r²SCAN predicts that Ag substituting for Zn (site 2 of 3) in Zn2SiO4-V (space group Imma) (1 in 8) has a substitutional energy of 3.88 eV. WC gives substitutional Ta on the Cd site in CdCu₂SiS₄ (space group #31) (1 out of 4) (remark: doubtful: it includes the strain energy of another functional's geometry) a substitutional energy of 2.45 eV. r²SCAN predicts that Cd substituting for Zn in ZnAl (space group P4/mmm) (1 in 16) has a substitutional energy of 0.54 eV. BEEF-vdW gives substitutional Rh on the Ir site in Ir₂LaB₂N (space group #139) (1 out of 10) a substitutional energy of -0.04 eV. GGA-PBEsol predicts that substitutional Ag on the Pt site (site 1 of 4) in CuPt₂ (space group #156) (1 out of 24) has a substitutional energy of 0.48 eV. optPBE-vdW gives substitutional Co on the Mn site in Pd₅MnS (space group #123) (1 out of 4) (remark: doubtful: it includes the strain energy of another functional's geometry) a substitutional energy of 1.31 eV. optPBE-vdW predicts that substitutional Ga on the Ta site in alpha-Ta₂C (1 out of 18) has a substitutional energy of 2.74 eV. HSE gives Ga substituting for Sn in Hf2SnGeO8 (space group Cmm2) (1 in 4) (remark: doubtful: it includes the strain energy of another functional's geometry) a substitutional energy of 2.26 eV. HSE gives Lu substituting for Y (14-fold site) in Y6PdIn2 (space group P-62m) (1 in 18) a substitutional energy of -0.02 eV. GGA-PBEsol predicts that substitutional In on the Pb site in Pb₃Zr₅Sb (space group #193) (1 out of 12) has a substitutional energy of 0.04 eV. optB86b-vdW gives Pt substituting for S (site 1 of 3) in TiS3 (space group P21/m) (1 in 24) (remark: doubtful: it includes the strain energy of another functional's geometry) a substitutional energy of 1.27 eV. SCAN+rVV10 predicts that substitutional Te on the I site in TlBr₂I (space group #194) (1 out of 8) (remark: doubtful: it includes the strain energy of another functional's geometry) has a substitutional energy of 1.18 eV. r²SCAN gives substitutional Ga on the In site in In₂Ti₅ (space group #12) (1 out of 8) a substitutional energy of -0.50 eV. AM05 gives substitutional W on the Ti site in CuTi₃ (space group #221) (1 out of 24) (remark: doubtful: it includes the strain energy of another functional's geometry) a substitutional energy of 0.13 eV. WC predicts that substitutional Sb on the Te site in HgAg₂GeS₂Te₂ (space group #42) (1 out of 8) (remark: doubtful: it includes the strain energy of another functional's geometry) has a substitutional energy of 0.40 eV. GGA-PBEsol gives substitutional Y on the Mg site in geikielite (TiMgO₃) (space group #148) (1 out of 8) a substitutional energy of -0.72 eV. r2SCAN+rVV10 predicts that substitutional S on the N site in InTi₃N (space group #166) (1 out of 7) (remark: doubtful: the cells may be in different spin or electronic states, so their differences needn't come from the stated change) has a substitutional energy of 1.42 eV. GGA-PBEsol predicts that substitutional Si on the Ga site in GaNi₂Co₅ (space group #38) (1 out of 4) has a substitutional energy of -0.89 eV. GGA-PBEsol gives substitutional As on the S site (site 2 of 4) in Zn₂HgS₃ (space group #146) (1 out of 24) a substitutional energy of 2.11 eV. SCAN+rVV10 predicts that substitutional Nb on the Si site in SiO₂ (space group #182) (1 out of 12) (remark: doubtful: it includes the strain energy of another functional's geometry) has a substitutional energy of 2.89 eV. OFR2 predicts that substitutional Br on the Te site (site 3 of 3) in Zr₅Te₆ (space group #164) (1 out of 18) (remark: doubtful: it includes the strain energy of another functional's geometry) has a substitutional energy of 0.15 eV. LDA predicts that W substituting for Pu in PuRuB4 (space group Cmmm) (1 in 4) (remark: not the ground state; doubtful: it includes the strain energy of another functional's geometry) has a substitutional energy of 3.52 eV. HSE predicts that substitutional In on the Si site in Cu₃Y₂Si (space group #25) (1 out of 4) has a substitutional energy of 0.68 eV. GGA-PBEsol predicts that substitutional Cd on the Mo site in Al₂Mo₃C (space group #213) (1 out of 12) has a substitutional energy of 2.06 eV.